AM05 predicts that CrPt<sub>4</sub>Cu<sub>3</sub> (space group C2/m, #12) (remark: doubtful: the average over energy may be far from the value at the Fermi level itself, and can even change the other way) has a near-E<sub>F</sub> spin polarization of 29.86 %.